Calculated properties

Within r2SCAN-D4//ωB97X-D3(BJ), gaseous Ta(NMe2)5 (name: pentakis(dimethylamido)tantalum (PDMAT)) (remark: not checked against measurements) is found to have a vertical ionization energy of 6.39 eV and an adiabatic ionization energy of 5.96 eV.
Within r²SCAN, Si3N4 in P6_3/m (β-Si3N4-type phase, compressive loading in the [2-1-10] direction, remaining stresses relaxed to zero) (remark: the structure may change to another form before the highest stress; past the peak, where the crystal may have given way) is found to have a distance between the Si-N neighbours that the load stretches most (at 26% compressive strain) of 1.841 Å.
the electron-induced heterolytic cleavage CoOI → CoO⁺ + I⁻ in the gas phase was studied in r2SCAN-D4//ωB97X-D3(BJ) (remark: not checked against measurements), where its thermochemical threshold energy at 0 K equals 8.68 eV.
LiNi2P2 in I4/mmm (r2SCAN structure) was studied in PBEsol + Boltzmann transport with a constant mean free path (remark: not checked against measurements), where its transverse orbital magnetoresistance Δρ/ρ (averaged over three axes, with field times mean free path at 100 T nm) equals 1.1 %, its transverse orbital magnetoresistance Δρ/ρ (averaged over three axes, with field times mean free path at 1000 T nm) equals 31 %, its longitudinal orbital magnetoresistance Δρ/ρ (averaged over three axes, with field times mean free path at 100 T nm) equals 0.55 % and its longitudinal orbital magnetoresistance Δρ/ρ (averaged over three axes, with field times mean free path at 1000 T nm) equals 16 %.
Hafnium-site gallium (GaHf) in ordered Hf0.5Zr0.5O2 in Cmmm (Δμ_i = 0 for all elements, relative to the elemental phases) was studied in HSE06 (remark: a hybrid suits this metal reservoir poorly; not checked against measurements), where its formation energy with Fermi level in mid gap equals 6.02 eV, its most stable charge with Fermi level in mid gap equals -1 e, its formation energy with Fermi level at valence band top (charge -1) equals 8.68 eV and its formation energy with Fermi level at valence band top (charge -3) equals 19.12 eV.
A surface Si atom (bonded to H and 3 Si; level with the surface's top heavy atom; one of 8 alike) of Si(100)-(2×1):H with H–Si–Si–H dimers was studied in PBEsol ΔSCF on r2SCAN+rVV10 geometries, where its core-level Si 2p3/2 binding energy (from the vacuum level, calibrated to one measured line) equals 104.21 eV and its core-level Si 2p3/2 binding-energy shift (relative to the substrate's own line) equals 0.22 eV.
gaseous Sn(OH)(acac)⁻ (doublet, anion of: (acetylacetonato)(hydroxo)tin) was studied in ωB97X-D3(BJ), where its zero-point energy equals 3.356 eV.
Hf(NEtMe)4 adsorbed on a free monolayer of MoS2 (coverage 0.72 per nm², intact) was studied in rev-vdW-DF2//r2SCAN+rVV10 (remark: not checked against measurements), where its adsorption energy (negative if bound) equals -0.84 eV.
Within transition-state theory with Eckart tunneling on PW6B95-D3(BJ)//ωB97X-D3(BJ), vapor-phase HI addition to MoOCl4 producing Mo(OH)Cl4I (remark: not checked against measurements; may be far slower at low pressure) is found to have a log10 of the rate constant in cm³ molecule⁻¹ s⁻¹ (100 °C, high-pressure limit) of -27.2, a log10 of the rate constant in cm³ molecule⁻¹ s⁻¹ (200 °C, high-pressure limit) of -24.4, a log10 of the rate constant in cm³ molecule⁻¹ s⁻¹ (300 °C, high-pressure limit) of -22.5 and a log10 of the rate constant in cm³ molecule⁻¹ s⁻¹ (400 °C, high-pressure limit) of -21.1.
a rutile-based superlattice of TiO2 and SiO2 layered parallel to the (100) plane (cation planes per layer: 3/1, stress-free, SG P2/m, axes: ideal rutile, single domain, const. strain, T = 0 K) was studied in PBEsol (remark: the same calculation in r2SCAN+rVV10 missed its lab check; undoped rutile TiO2 comes out much too soft), where its mean static permittivity equals 117, its static permittivity normal to the layers equals 49.0, its static permittivity along a equals 49.2, its static permittivity along b equals 55.9 and its static permittivity along c equals 245.
Within optB88-vdW//rev-vdW-DF2, the reaction 3 MoO2Cl2(g) + 4 CO(g) → Mo(s) + 2 MoOCl3(g) + 4 CO2(g) (remark: this method missed its lab check, putting depositions too far uphill) is found to have an electronic reaction energy of -2.02 eV, a reaction free energy with each gas at 1 bar (200 °C) of -0.92 eV, a reaction free energy with each gas at 1 bar (300 °C) of -0.75 eV and a reaction free energy with each gas at 1 bar (400 °C) of -0.58 eV.
Within ωB97X-D3(BJ), the homogeneous gas reaction in which TaF5 and AlH(CH3)2 swap ligands to yield TaHF4 and Al(CH3)2F is found to have a reaction entropy at 298 K and 1 bar of 13.4 J/(mol K) and a zero-point contribution to the reaction enthalpy of 4.1 kJ/mol.